Calculated properties

compound & space group & system & method & remark & result \\
\hline
orthorhombic perovskite ZnGeO$_{3}$ & - & boron replacing germanium, doped with 12.5% boron & N12-SX & - & calculated largest gap near E$_{F}$ 2.980 eV; calculated gap between the highest occupied and lowest unoccupied levels 2.980 eV; net spin magnetization integrated over the cell 1 Bohr magnetons; largest local spin magnetic moment μ$_{spin}$ 0.500 Bohr magnetons \\
La$_{4}$AgAl & #123 & (110)-oriented surface, 8.2 Å thick film & PBEsol & - & work function 3.18 eV \\
Sc2Pd2Sn & R-3m & (0001) surface, 4.9 Å film & r2SCAN+SOC & - & density of states N(E) averaged over approximately E$_{F}$ ± 0.2 eV 0.793 states/eV per atom \\
Co$_{6}$Ga$_{5}$Al & #65 & (010)-oriented surface, 18.1 Å thick film & PBEsol & - & work function 4.95 eV \\
Mn2CoZn & P4mm & (110) surface, 6.0 Å film & HISS & doubtful: the run may have ended in a false, metastable or unconverged electronic or spin state & magnetic moment per atom 2.25 μB per atom \\
MnGa$_{2}$S$_{3}$Te & #1 & neutral gallium on the tellurium site, supercell size: 35 atoms & r2SCAN+rVV10 & - & net spin magnetization integrated over the cell 24 Bohr magnetons; largest local spin magnetic moment μ$_{spin}$ 4.369 Bohr magnetons \\
SrPdSb & - & (11$\bar{2}$0) thin film, roughly 9 angstroms thick, using the ordered phase's crystallographic axes, outermost antimony atoms replaced by bismuth & PBEsol & doubtful & density of states N(E) averaged over approximately E$_{F}$ ± 0.2 eV 0.689 states/eV per atom \\
WRu2Si & P4/mmm & (110) surface, 8.1 Å film & LDA & - & density of states N(E) averaged over approximately E$_{F}$ ± 0.2 eV 0.774 states/eV per atom \\
In5NP3As & Cm & (010) surface, 8.1 Å film & PBEsol & - & EA 4.25 eV \\
Ti5Zn2Al & I4/mmm & - & WC & doubtful: it includes the strain energy of another functional's geometry & ΔH$_{f}$ -0.26 eV per atom \\
B2DyRu3 & P6/mmm & C-on-B substitution (C_B), 1 in 12 & PET-OMat-S (machine-learned potential) & - & ΔE$_{sub}$ 1.05 eV \\
L12 PdCu3 & Pm-3m & V substituting for Pd, 1 in 8 & r2SCAN & - & unit-cell parameter a 3.674 Å; average distance from the dopant site to its 12 nearest neighbors 2.592 Å; change in cell volume per atom 0.204 % \\